When an added N atom (bonded to 2 H at 1.01 to 1.02 Å and 1 Si at 1.73 Å; 0.7 Å into the amorphous HfO2 from the interface) at a Si dangling bond (backed by two Si and one O) with added NH2 (charge 0; 0.4 Å into the amorphous HfO2 from the interface) in a stack of HfO2 on Si(001) is calculated with hybrid DFT (HSE06) (remark: one small model of the interface), the ground-state IAO charge of N is -0.91 e.